DFT results

Crystal, Symmetry, System, Functional, Remark, Result
Y2ZnGa3, P3m1, "(11-20) surface, 8.7 Å film", HSE, -, calculated bandgap 0.00 eV
La2CuAl3, "P63/mmc, #194", "Al(i)⁰ center, 36-atom supercell, elemental reference states", SG4, doubtful: it includes the strain energy of another functional's geometry, formation enthalpy 1.33 eV
ordered IrRhZnAl0.75In0.25, "P-42m, #111", -, MACE-MPA-0 (machine-learned potential), -, formation energy from the elements -0.57 eV per atom
Pb2SeTe, P4/nmm, "(110) surface, 9.4 Å film", HSE, -, γ_surf 0.16 J/m2
RbMo3Se3, "P63/m, #176", -, HISS+SOC, -, calculated bandgap 0.00 eV
RbYTl2Cl6, R3, -, DD-r2SCANH, -, calculated max. energy gap near EF 6.811 eV; calculated ε(lowest unoccupied) − ε(highest occupied) 6.811 eV
ordered Ba0.5Sr0.5Au2, -, "(100)-oriented film, ~7 Å thick ({11-20} of the parent hexagonal lattice)", HSE, -, density of electronic states g(E) within roughly 0.2 eV on either side of the Fermi level 0.233 states/eV per atom
ZrS2, "P63mc, #186", "Hf(Zr) center, on 1 of 8 sublattice sites", LDA, doubtful: it includes the strain energy of another functional's geometry, ΔE_sub 0.00 eV
Zr3ZnIn2, "P4/mmm, #123", "(110)-oriented surface, 8.7-Å-thick slab", LDA, doubtful: it includes the strain energy of another functional's geometry, γ_surf 1.63 J/m2
Sn6GeO8, "P63mc, #186", "Ge(i)⁰ center, cell size N_atoms = 30", r²SCAN, -, maximum atomic displacement in the host lattice 0.046 Å
MoPt2, "C2/m, #12", -, rMS-RPBEl, -, calculated bandgap 0.00 eV
SrAl2Se2Te2, "Cccm, #66", "V(Sr)⁰ center, 28-atom supercell, elemental reference states", GGA-PBEsol, doubtful, formation enthalpy 6.01 eV
Sc2BiSbO8, "Cmmm, #65", -, r2SCAN+D3(BJ)-ATM, -, calculated smallest direct gap 1.139 eV
TaTe4, "C2/c, #15", "Zn(Ta) center, on 1 of 6 sublattice sites", GGA-PBEsol, -, unit cell dimension a 9.223 Å; b-axis length 9.191 Å; cell length c 6.906 Å; ⟨d⟩ from the doped site to its 8 NNs 2.897 Å; change in average atomic volume 1.752 %
Mn2FeGa, "F-43m, #216", -, PBEsol+SOC, doubtful, density of electronic states g(E) within roughly 0.2 eV on either side of the Fermi level 0.970 states/eV per atom; largest local magnetic moment (spin contribution) 2.547 μ_B; maximum magnitude of the site-projected orbital moment 0.030 μ_B
MgTaPt2, -, "(110) film, about 12 Å thick, with In for the outermost Mg", GGA-PBEsol, -, work function Φ 4.69 eV